Simulation summary

DFT-LDA predicts that TaRhGe (space group No. 216) has a νH of 0.335, a polycrystalline longitudinal sound velocity of 5.195 km s⁻¹, a polycrystalline shear wave velocity of 2.588 km s⁻¹ and an elastic Debye temperature θD of 337.2 K.

rSCAN predicts that RhNi₂Al₃ (space group No. 123) (remark: doubtful: it includes the strain energy of another functional's geometry) has a ΔEf of -0.80 eV atom⁻¹.

r²SCAN predicts that L12 Ni₃Al has a V/N of 11.0 A^3/atom.

r²SCAN predicts that La2Zn2PSbO2 (space group P4mm) (remark: without LO-TO splitting) has a highest optical phonon frequency at Γ of 424 cm^-1.

GGA-PBEsol gives ZnGa₂STeSe₂ (space group No. 1) a relative permittivity εr (electronic contribution, averaged over directions) of 8.366 and a mean long-wavelength refractive index of 2.893.

r²SCAN gives ordered Mg₀.₇₅Hg₀.₂₅Te (space group No. 215) a V/N of 34.1 A^3/atom.

HISS predicts that zircon-type ScVO₄ (space group No. 141) (under 2 GPa pressure) has a lowest zone-center optical phonon frequency (negative if imaginary) of 112.3 cm^-1.

r²SCAN+D3(BJ) predicts that ScSb₃Se₄Te₂ (space group No. 8) has a conduction-band effective mass of 0.31 m_e.

PET-OMAD-S+D3(BJ) (machine-learned potential) gives Al4As2PSb (space group I-4) a lowest zone-center optical phonon frequency (negative if imaginary) of 81.39 cm^-1.

PET-MAD-S 1.6 (machine-learned potential) predicts that Mg₄ClF₇ (space group No. 6) has a ΔEf of -3.51 eV atom⁻¹.

GGA-PBEsol gives Ga₂AlB₂N₅ (space group No. 160) (remark: without LO-TO splitting) a highest optical phonon frequency at Γ of 1171 cm^-1.

r²SCAN gives K₃BrCl₂F₆ (space group No. 12) a frequency of the highest optical mode at Γ in the computed cell of 461.8 cm^-1 and a ΔE_mix vs. R3̄m KClF₂ and R3̄m KBrF₂ of 0.545 meV atom⁻¹.

rSCAN gives Zr₂Sn₂PtS₁₀ (space group No. 164) (remark: doubtful: it includes the strain energy of another functional's geometry) a ΔEf of -1.01 eV atom⁻¹.

r²SCAN predicts that TlPbTeCl (space group No. 160) has a lowest zone-center optical phonon frequency (negative if imaginary) of 36.46 cm^-1.

rVV10 predicts that Sc₄Ga₂N (space group No. 139) has a N(E) within ~0.2 eV of EF of 0.599 states/eV per atom.

PET-OMAD-S (machine-learned potential) gives Ta₄Nb₂C₃ (space group No. 156) a C44 of 72.41 GPa, a νH of 0.309, a polycrystalline longitudinal sound velocity of 5.190 km s⁻¹, a polycrystalline shear wave velocity of 2.729 km s⁻¹ and an elastic Debye temperature θD of 380.0 K.

AM05 predicts that Ca₂Ag₃Au (space group No. 166) has a V/N of 21.2 A^3/atom.

r²SCAN gives Be₂CdSSe₂ (space group No. 36) (lattice parameters set to Be₂ZnSSe₂ values) (remark: without LO-TO splitting) a highest optical phonon frequency at Γ of 589 cm^-1.

PBEsol+SOC predicts that La4P3Sb (space group Cmmm) has a N(E) within ~0.2 eV of EF of 0.134 states/eV per atom.

DFT-LDA predicts that TlCu₂NbS₄ (space group No. 40) has a conduction-band effective mass of 1.06 m_e.

HSE predicts that WMoC (space group No. 164) has a ΔEf of -0.03 eV atom⁻¹.

r²SCAN predicts that WNi₄Al₃ (space group No. 139) (remark: without LO-TO splitting) has a highest optical phonon frequency at Γ of 375 cm^-1.

MACE-MPA-0 (machine-learned potential) gives Au₂GaSb (space group No. 160) (remark: without LO-TO splitting) a highest optical phonon frequency at Γ of 119 cm^-1.

LAK gives Rb₅NaO₂Te (space group No. 123) a V/N of 36.2 A^3/atom.